Computed values

crystal  space group  case  method  result
orthorhombic cadmium lead tin sulfide (Cd2Pb3Sn3S8)  Pmm2  -  GGA-PBEsol  mean atomic volume 23.3 Å³ per atom
trigonal cesium magnesium iridium chloride (CsMgIrCl6)  P312  -  vdW-DF-cx  G_H 8.56 GPa; E_Hill 22.81 GPa; C11 38.71 GPa; C12 16.20 GPa; C13 15.96 GPa
orthorhombic aluminum titanium oxide (Al2TiO5)  Pnnm  under an applied pressure of 10 GPa  r2SCAN meta-GGA  longest center-to-vertex distance in the Ti coordination polyhedron 1.803 Å; volumetric strain -5.721 %
monoclinic KOsOCl4  C2/m  -  r²SCAN+D3(BJ)  formation energy -1.22 eV atom⁻¹